First-principles data

With HSE06+D3, we obtain for SiClF3 (Cmc21) (at 4 GPa) a lowest zone-center optical phonon frequency (negative if imaginary) of 15.54 1/cm.
Calculations on chlorogermane (Cmc21) (at 4 GPa) with DFT (LDA) yield a lowest zone-center optical phonon frequency (negative if imaginary) of 62.97 1/cm.